First-principles data

Task: estimate the r2SCAN+D3(BJ) result for Bi incorporated on the Se sublattice (BiSe) in 1T-HfSe2 (space group P-3m1) (substituted fraction x = 1/18).
Answer: unit-cell parameter a 3.739 Å, unit-cell edge length c 6.348 Å, average distance from the dopant site to its 3 nearest neighbors 3.003 Å and ΔV_atom/V_atom 1.280 %

Q: What does PBEsol give for Se incorporated on the N sublattice (SeN) (site 2 of 8) in monoclinic ordered Si1.5Ge1.5N4 (space group Pm) (Se doping level: 6.25%)?
A: The unit-cell parameter a is 7.951 Å, the lattice constant b is 2.993 Å, the unit-cell edge length c is 8.127 Å, the average distance from the dopant site to its 3 nearest neighbors is 2.427 Å and the ΔV_atom/V_atom is 3.452 %.

Q: What does PBE give for a (10-10)-oriented rhombohedral Nb2TaN3 surface (space group R32) (slab thickness = 5.9 Å)?
A: The E_surf is 2.9 J/m².

Task: estimate the PBEsol result for Zn3STe2 (space group P3m1).
Answer: calculated largest eigenvalue gap in the neighborhood of the Fermi level 0.259 eV and calculated HOMO-LUMO gap 0.259 eV

Q: What does rSCAN give for the (110) surface of zinc-blende MgSe (space group F-43m) (6.3 Å film)?
A: The IP is 6.2 eV.

Q: What does PW91 give for Pt incorporated on the Cr sublattice (PtCr) in rhombohedral CrNaSe2 (space group R-3m) (Pt doping level: 25%) (remark: doubtful: the moment doesn't fit the electron count, so bands are partly filled on this k-mesh)?
A: The calculated HOMO-LUMO gap is 0.000 eV.

Q: What does PBEsol give for Ti incorporated on the vanadium sublattice (Ti_V) in orthorhombic VMnO4 (space group Cmmm) (Ti doping level: 25%)?
A: The unit-cell parameter a is 6.305 Å, the lattice constant b is 6.345 Å, the unit-cell edge length c is 2.830 Å, the average distance from the dopant site to its 6 nearest neighbors is 1.938 Å and the ΔV_atom/V_atom is 1.206 %.

Q: What does PBE+D3(BJ) give for an ultrathin sheet of rhombohedral InSbSTe2 (space group R3m) (1 monolayer)?
A: The energy of cleavage is 0.4 J/m².

Task: estimate the PBE result for monoclinic SnZrSe4 (space group P2/m).
Answer: electronic DOS in a window of about ±0.2 eV centered on the Fermi energy 0.249 states/eV per atom

Task: estimate the PBEsol result for a thin (001)-oriented layer of CaSi (ca. 8 Å thick, outermost calcium exchanged for barium).
Answer: vacuum work function 2.2 eV

Task: estimate the PBEsol result for a neutral Ba vacancy (VBa) in tetragonal Ni2BaP4 (28 atoms/cell).
Answer: mean radial displacement of the defect's first coordination shell (positive outward) -0.009 Å and maximum atomic displacement in the host lattice 0.093 Å

Task: estimate the WC result for a (10-11)-oriented rhombohedral Mo2N surface (space group R-3m) (slab thickness = 12.3 Å) (remark: doubtful: it includes the strain energy of another functional's geometry).
Answer: E_surf 2.7 J/m²

Task: estimate the PBEsol result for a (100)-oriented monoclinic WP2 surface (space group C2/m) (slab thickness = 11.1 Å).
Answer: E_surf 1.8 J/m²

Task: estimate the PBE result for orthorhombic WTe2.
Answer: electronic DOS in a window of about ±0.4 eV centered on the Fermi energy 0.295 states/eV per atom

Task: estimate the HSE06 result for a thin (11-20)-oriented layer of ordered Mg0.5Zn0.5Se (parent-cubic {110} orientation, thickness of about 8 Å, with replacement of the outermost selenium by tellurium).
Answer: E_vac − E_CBM 3.2 eV

Task: estimate the PBE result for a (11-20)-oriented rhombohedral Sr2NF surface (space group R-3m) (slab thickness = 5.7 Å).
Answer: E_surf 1.0 J/m²

Q: What does PBEsol give for a (100)-oriented PbFCl-type BaFI surface (slab thickness = 11.5 Å)?
A: The mean nearest-neighbor separation is 2.883 Å, the distance between the top and bottom atomic planes of the slab is 9.635 Å and the minimum nearest-neighbour distance is 2.529 Å.

Task: estimate the HSE06 result for a thin (11-20)-oriented layer of ZnSe (ca. 8 Å thick, outermost selenium exchanged for tellurium).
Answer: calculated band gap 3.1 eV

Q: What does PBEsol give for the (11-20) surface of VSiC2 (space group R3m) (9.2 Å film)?
A: The electronic DOS in a window of about ±0.2 eV centered on the Fermi energy is 0.442 states/eV per atom.

Q: What does r2SCAN+rVV10 give for an ultrathin sheet of orthorhombic MoTaS4 (space group Pmmn) (N = 2 layers)?
A: The energy of cleavage is 0.4 J/m².

Q: What does PBE give for an ultrathin sheet of Ge2PBr (biaxially strained in-plane by +2%)?
A: The IP is 5.7 eV.

Q: What does rev-vdW-DF2 give for a neutral W antisite on the Se site (WSe) (site 1 of 3) in trigonal ordered WS0.5Se1.5 (space group P-3m1) (supercell size: 36 atoms, reference: pure elements)?
A: The formation energy E_f is 5.8 eV.

Q: What does PBEsol give for a (010)-oriented orthorhombic CdAs surface (space group Pbca) (slab thickness = 3.9 Å)?
A: The E_surf is 0.4 J/m².

Task: estimate the SevenNet-l3i5 (machine-learned potential) result for a (110)-oriented zircon-type ScPO4 surface (space group I41/amd) (slab thickness = 4.7 Å).
Answer: E_surf 0.8 J/m²

Q: What does PBEsol give for Hg5S2Se2Te (space group Imm2)?
A: The formation enthalpy is -0.2 eV/atom.

Task: estimate the rev-vdW-DF2 result for P incorporated on the S sublattice (PS) (next to 3 Ta) in hexagonal WTaS4 (space group P-6m2) (substituted fraction x = 1/16).
Answer: substitution energy 2.2 eV

Q: What does PBEsol give for a neutral Pb vacancy (VPb) in cubic PbSnTa6 (space group Pm-3) (32 atoms/cell) (remark: doubtful: the average over energy may be far from the value at the Fermi level itself, and can even change the other way)?
A: The electronic DOS in a window of about ±0.4 eV centered on the Fermi energy is 1.016 states/eV per atom.

Q: What does LDA give for trigonal AlGaInP3 (space group P3m1)?
A: The calculated largest eigenvalue gap in the neighborhood of the Fermi level is 0.831 eV and the calculated HOMO-LUMO gap is 0.831 eV.

Q: What does PBE+D3(BJ) give for monoclinic BiSb3S3Te3 (space group Cm)?
A: The volume per atom is 28 Å3/atom.

Task: estimate the PBEsol result for a neutral N vacancy (VN) (site 4 of 8) in monoclinic SnGe3Si2N8 (space group Pm) (supercell size: 28 atoms, reference: pure elements).
Answer: formation energy E_f 3.9 eV

Task: estimate the PBEsol result for a thin (100)-oriented layer of AlIn6 (ca. 12 Å thick, outermost indium exchanged for magnesium).
Answer: vacuum work function 3.3 eV

Task: estimate the PBE result for the (010) surface of BaScGeSi (space group Amm2) (6.4 Å film).
Answer: mean nearest-neighbor separation 2.737 Å, distance between the top and bottom atomic planes of the slab 5.226 Å and minimum nearest-neighbour distance 2.413 Å